| Formula | Space group | Functional | Remark | Surface energy [J/m²] |
|---|---|---|---|---|
| RaAg<sub>2</sub>GeS<sub>4</sub>(01-12) slab | P3<sub>1</sub>21 | r2SCAN+rVV10 | perhaps lowered by a distortion | 0.57 |
| Bi<sub>16</sub>O<sub>7</sub>SF<sub>32</sub>(0 1 -1) slab | P1 | r2SCAN+rVV10 | - | 0.52 |